First-principles data

Crystal & Symmetry & Method & Lowest optical phonon at the zone centre (negative if imaginary) [cm⁻¹] \\
\hline
ZrVN$_{2}$ & R$\bar{3}$m, #166 & DFT-PBEsol & 162.9 \\
B4AsN3 & P-43m & DFT (LDA) & 379.4 \\